- hafnium arsenide (Hf$_2$As) (space group I4/mmm): HSE06 (remark: doubtful: it includes the strain energy of another functional's geometry) ΔE$_f$ -0.6 eV/atom